Calculated properties

trigonal In$_3$GaAl$_2$Sb$_6$ (P3m1, No. 156); DFT (PBEsol); ΔE$_f$ -0.1 eV atom⁻¹
orthorhombic FeCoB (Ima2, No. 46); DFT-LDA (remark: doubtful: it includes the strain energy of another functional's geometry); ΔE$_f$ -0.4 eV atom⁻¹